DFT results

wurtzite GaN co-doped with Zn (12.5% of cation sites) and Sn (12.5% of cation sites) (stress-free, one quasi-random Ga36Zn6Sn6N48 cell, single domain) was studied in HSE06 hybrid DFT (remark: the same calculation in r2SCAN+rVV10 missed its lab check), where its piezoelectric constant d33 equals 3.5 pm/V, its piezoelectric constant d31 equals -1.7 pm/V, its piezoelectric constant d15 equals -3.5 pm/V and its piezoelectric constant d33,f of a clamped film (along c) equals 2.52 pm/V. Within r2SCAN-D4//ωB97X-D3(BJ), the gas-phase dissociative electron attachment e⁻ + HfCp2Br2 → HfCpBr2⁻ + Cp (remark: not checked against measurements; a ground state's spin is unsure) is found to have a thermochemical threshold energy at 0 K of 2.96 eV. Within r2SCAN meta-GGA, Cl bound to a monovacancy in Ta (space group Im3̄m, No. 229) (Cl next to 5 Ta) is found to have a vibrational energy ħω of Cl in the fixed host (lowest of three modes) of 27 meV, a vibrational energy ħω of Cl in the fixed host (middle of three modes) of 29 meV and a vibrational energy ħω of Cl in the fixed host (highest of three modes) of 29 meV. The etch step (*Ge)(*GeH)(*Si)Si(OH) + HF(g) → (*Ge)(*Si)SiF(OH) + *GeH2 (HF breaking the Si-Ge dimer bond) on Si₀.₅Ge₀.₅(100) fully covered by OH–Si–Ge–H dimers, with the adsorbates on alternating sides of the row (at the Si that starts bonded to O at 1.66, Si at 2.36, Ge at 2.40 and Ge at 2.46 Å, whose 2.46 Å bond breaks, 1.22 nm² cell) was studied in transition-state theory on rev-vdW-DF2//r2SCAN+rVV10 (remark: r2SCAN+rVV10 missed its lab check on barriers; one random arrangement of the alloy), where its log10 of the rate of crossing the barrier in s⁻¹ (from the gas at 1 Torr, per free site, 25 °C) equals -11.4, its log10 of the rate of crossing the barrier in s⁻¹ (from the gas at 1 Torr, per free site, 250 °C) equals -5.3, its log10 of the rate of crossing the barrier in s⁻¹ (from the gas at 1 Torr, per free site, 600 °C) equals -2.0, its log10 of the rate constant of crossing the barrier in s⁻¹ (from the adsorbed state, 25 °C) equals -10.9, its log10 of the rate constant of crossing the barrier in s⁻¹ (from the adsorbed state, 250 °C) equals -0.7 and its log10 of the rate constant of crossing the barrier in s⁻¹ (from the adsorbed state, 600 °C) equals 4.7. A pair made of magnesium incorporated on the hafnium sublattice and an oxygen vacancy in baddeleyite-type HfO₂ (charge 0, on the O site with 3 Hf at 2.04 to 2.14 Å) was studied in r2SCAN meta-GGA (remark: such values missed their lab check), where its initial-state O 1s binding-energy shift from the perfect crystal (one atom 2.0 Å from the defect's centre) equals -0.16 eV, its initial-state O 1s binding-energy shift from the perfect crystal (one atom 2.1 Å from the defect's centre) equals -0.58 eV, its initial-state O 1s binding-energy shift from the perfect crystal (one atom 2.3 Å from the defect's centre) equals -0.46 eV, its initial-state O 1s binding-energy shift from the perfect crystal (one atom 2.4 Å from the defect's centre) equals -0.39 eV, its initial-state O 1s binding-energy shift from the perfect crystal (one atom 3.0 Å from the defect's centre, the lower in value of 2 sorts there) equals -0.51 eV and its initial-state O 1s binding-energy shift from the perfect crystal (one atom 3.0 Å from the defect's centre, the higher in value of 2 sorts there) equals 0.27 eV. Within HSE06 on r2SCAN geometries, an O atom (bonded to 1 In, 1 Ga and 1 Zn at 1.83 to 2.11 Å) in amorphous In-Ga-Zn-O (In:Ga:Zn = 2:1:2) (defect-free, quenched sample 1) (remark: such values missed their lab check; a learned potential made the glass) is found to have a quadrupole coupling C_Q of ¹⁷O of 5.23 MHz. Within r2SCAN+rVV10, phenol adsorbed on Ru(0001), with a full layer of H in fcc hollows (coverage 0.99 per nm², intact) (remark: not checked against measurements) is found to have an adsorption energy (negative if bound) of -0.70 eV. Within r2SCAN meta-GGA, CoSi₂ (space group Fm3̄m, No. 225) (fluorite-type structure, in tension along [110], other stresses relaxed) (remark: past the first instability in r2SCAN) is found to have a strain energy (at 15% tensile strain) of 188.2 meV/atom, a strain energy (at 16.2% tensile strain) of 216.4 meV/atom, a strain energy (at 16.9% tensile strain) of 230.8 meV/atom, a strain energy (at 17.2% tensile strain) of 237.8 meV/atom and a strain energy (at 17.5% tensile strain) of 240.4 meV/atom. a near-interface C dangling bond backed by three Si, SiO₂ on 4H-SiC(112̄0) (0.9 Å into the 4H-SiC from interface 2) was studied in TASK (remark: one site in one model; the same calculation in HSE06 failed its lab check), where its transition level above valence band of 4H-SiC (0/-1) equals 1.56 eV. gaseous MoI3 was studied in r2SCAN-D4//PBE0-D3(BJ), where its energy of the broken-symmetry doublet relative to the quartet equals 53.1 kJ/mol. the aqueous-phase transformation of octahedral [SnF₃(OH)₂(H₂O)]⁻ (S = 0) into trigonal bipyramidal [SnF₃(OH)₂]⁻ (S = 0) (balanced by liquid water) was studied in ωB97M-V/SMD//B3LYP-D4 with no outer waters (remark: not checked against measurements), where its standard Gibbs energy change at 25 °C equals 14.0 kJ/mol. Within r2SCAN + transition-state theory, oxygen vacancy in amorphous InGaZnO₄ (cooling rate 3 K/ps) (168-atom sample no. 8) (remark: a learned potential made the glass; not checked against measurements; corrected for the glass's own relaxation) is found to have a log10 of the defect's diffusivity in cm²/s (charge +2, at 100 °C) of -23.5, a log10 of the defect's diffusivity in cm²/s (charge +2, at 200 °C) of -18.9, a log10 of the defect's diffusivity in cm²/s (charge +2, at 300 °C) of -15.9 and a log10 of the defect's diffusivity in cm²/s (charge +2, at 400 °C) of -13.8. Within PBEsol ΔSCF on r2SCAN+rVV10 geometries, an O atom (in CO; bonded to C) of reacted COS (split into CO (on Ru) and S (on Al and Ru)) on clean RuAl(110) slab (coverage 1.00 per nm²) (remark: its lab check passed, but had no case like this; other products may be lower) is found to have a core-level O 1s binding energy (from the Fermi level, calibrated to one measured line) of 531.79 eV. The reaction C2H3O2* + H2O → AcOH + OH* at a full inhibitor layer of acetic acid (bound by AcOH + OH* → C2H3O2* + H2O; 3.4 per nm²) on OH-terminated amorphous SiO₂ (4.1 OH nm⁻²) (1.45 nm² cell) was studied in HSE06-D3(BJ)//r2SCAN+rVV10 (remark: r2SCAN+rVV10 missed its lab check on layers' densities and losses; one patch of a glass that a learned potential made; the slab has a lower form), where its reaction energy (from the separated reactants to the adsorbed products) equals -0.50 eV, its reaction energy (from the separated reactants to the separated products) equals 0.15 eV and its desorption energy of the gaseous product equals 0.65 eV. Within HSE06 hybrid DFT, osmium incorporated on the silicon sublattice in 4H-CSi (in its lowest form at each charge) (remark: its two charges lie on unlike sites or axes; not checked against measurements) is found to have a transition level above valence band (+1/0) of 1.04 eV, a pressure coefficient of the transition level's height above the valence band (+1/0) of 3 meV/GPa and a pressure coefficient of the transition level's depth below the conduction band (+1/0) of -1 meV/GPa. Within binary-encounter-Bethe (BEB) theory on Hartree-Fock orbitals with an ωB97M-V threshold, gaseous SbH2(SiMe3) (name: dihydrido(trimethylsilyl)antimony) (remark: not checked against measurements) is found to have a peak total electron-impact ionization cross section of 17.6 Å² and an electron energy at the peak of the ionization cross section of 64 eV. Within PBE0-D3(BJ)/SMD//B3LYP-D4, the aqueous cleavage of the Si-O bond of SiF3-OAs(OH)2 (a cluster model of arsenic-doped oxide) by water (3 further explicit waters, in pure water, associative path) (remark: this method missed its lab check) is found to have a Gibbs energy of the reactant complex relative to the separated reactants (25 °C) of 13.9 kJ/mol, a Gibbs energy of the first transition state relative to the separated reactants (Si-O forms, 25 °C) of 25.9 kJ/mol, a Gibbs energy of the first intermediate relative to the separated reactants (adduct, 25 °C) of 12.7 kJ/mol, a Gibbs energy of the second intermediate relative to the separated reactants (adduct, 25 °C) of 3.5 kJ/mol, a Gibbs energy of the third intermediate relative to the separated reactants (adduct, 25 °C) of 22.3 kJ/mol and a Gibbs energy of the fourth transition state relative to the separated reactants (Si-O breaks, 25 °C) of 23.0 kJ/mol. A silicon interstitial in SiTi (space group Pnma, No. 62) was studied in RPBE + transition-state theory with r2SCAN vibrations (remark: the same calculation in r2SCAN missed its lab check on diffusion in compounds), where its log10 of the defect's own diffusion coefficient in cm²/s at 300 °C (along b) equals -14.5. Within PBE0-D3(BJ) on r2SCAN+rVV10 geometries, the reaction Si-O + H2O → Si-OH + H-O of one molecule with one Si-O bond in a-SiOCN (11 at.% H, Si₄₀O₄₀N₁₈C₁₀H₁₄ supercell) (at one 1.67 Å bond picked for a low product, with the attacked Si bonded to 3 O and 1 C, and the leaving O to 2 Si at an angle of 172° to the bond) (remark: not checked against measurements; the glass is a bond-switching model) is found to have an energy of the molecule beside the bond before it reacts (relative to the free gas and the empty glass) of -0.58 eV. Hf(NEtMe)4 adsorbed on TiN(111), with a full layer of O in the places of the next N, and H on one O in three (coverage 0.62 per nm², intact) was studied in vdW-DF2 (remark: not checked against measurements; an idealized termination; at best metastable, as a reacted form is lower in r2SCAN+rVV10), where its adsorption energy (negative if bound) equals -0.92 eV. Within HSE06 on r2SCAN geometries, the γ-line for a rigid shift of 1/2[110] on the (001) plane of AsGa (space group F4̄3m, No. 216) (between atomic planes 1.42 Å apart) (remark: not checked against measurements) is found to have a unstable stacking fault energy (relaxed only along the normal) of 2308 mJ/m². Within r2SCAN meta-GGA, O-site vacancy in amorphous quaternary In–Ga–Zn–O, In:Ga:Zn = 3:1:1 (mean over O sites bonded to 2 In + 2 Zn) (remark: a learned potential made the glass; not checked against measurements) is found to have an energy relative to the average O site (charge +2) of -0.13 eV. Within r2SCAN+rVV10, tetragonal (P42/nmc) HfO2 with Mo on 12.5% of the cation sites and compensating vacancies on 6.25% of the cation sites (stress-free, one quasi-random Hf26Mo4O64 cell) (remark: the tetragonal cell is distorted, and is tetragonal only on average) is found to have a volume per cation site of 33.21 Å³. Within rev-vdW-DF2 on r2SCAN+rVV10 geometries, the reaction Si-O + HBr → Si-Br + H-O of one molecule with one Si-O bond in phosphosilicate glass with one P to eight Si (modelled as Si32P4O74) (lowest found in a search over such bonds) (remark: barely checked against measurements; the glass is a bond-switching model; probably about 0.2 eV too low, to judge by coupled cluster on molecules) is found to have a transition-state energy (relative to the free gas and the empty glass) of 0.61 eV. Within PBE0-D3(BJ)//ωB97X-D3(BJ), the gas-phase dissociative ionization e⁻ + ZnF(OH) → ZnF⁺ + OH + 2 e⁻ (remark: not checked against measurements) is found to have a thermochemical threshold energy at 0 K of 13.47 eV. Within rev-vdW-DF2, the ligand-loss step on Al/Ir-terminated IrAl(110) (Ir(CH₃NC(CH₃)NCH₂)(CO)₂* → Ir(CO)₂* + CH₃NC(CH₃)NCH₂*) (remark: this method missed its lab check) is found to have an activation barrier from the adsorbed reactant of 0.48 eV. a two-atom system of uncharged O and Ag in free space (lowest electronic state found, relative to the separate atoms) was studied in scalar-relativistic PBE0 (remark: not checked against measurements), where its interaction energy (1.8 Å apart) equals -1.609 eV. Within harmonic transition-state theory on r2SCAN+rVV10//rev-vdW-DF2, the reaction CH2CCH2* → CH2C* + CH2* on Si-terminated IrSi(011) (axes b < a < c) (remark: the same calculation in rev-vdW-DF2 missed its lab check on barriers) is found to have a log10 of the forward rate constant in s⁻¹ (200 °C) of 0.6, a log10 of the forward rate constant in s⁻¹ (300 °C) of 2.8, a log10 of the forward rate constant in s⁻¹ (400 °C) of 4.3, a log10 of the backward rate constant in s⁻¹ (300 °C, per site at unit coverages) of 6.5 and a log10 of the reaction probability per collision from the gas (300 °C) of 0.0. Within LAK + defect scattering theory, a carbon interstitial defect in Mo₅Si₃ (space group I4/mcm, No. 140) (remark: not checked against measurements) is found to have a residual resistivity in the dilute limit (averaged over directions) of 33.2 μΩ cm per at.%. Within HSE06 hybrid DFT, a silicon vacancy (V_Si) near the interface of SiO₂ with (001)-oriented Si₀.₇₅Ge₀.₂₅ coherently strained to silicon (8.9 Å into the Si0.75Ge0.25 from interface 2, at a site bonded to 1 Ge + 3 Si) (remark: one site in one model; this method missed its lab check) is found to have an isotropic Si-29 hyperfine coupling of the atom with the most spin (charge state +1) of -314.8 MHz. The band of the N-C stretch of CH3 bonded to N (mixed with the rock of CH3 bonded to C; the lower in wavenumber of 2 such; 2 modes per cell) at the reacting site after the step Hf(NEtMe)4 → Hf(NEtMe)3* + NEtMe* on clean Si(100)-p(2×2) with buckled dimers (1.2 nm² cell) was studied in rev-vdW-DF2 (remark: the product may have lower forms), where its harmonic wavenumber (intensity-weighted mean) equals 959 cm-1. gaseous RhCp(CO)(CNMe) (CNMe: methyl isocyanide) was studied in PBE0-D3(BJ), where its dipole moment equals 4.02 D, its HOMO energy equals -5.25 eV, its theoretical HOMO-LUMO gap equals 4.85 eV, its zero-point energy equals 368.1 kJ/mol, its standard entropy at 298 K equals 470 J/(mol K) and its harmonic wavenumber of the strongest infrared band equals 2272 cm-1.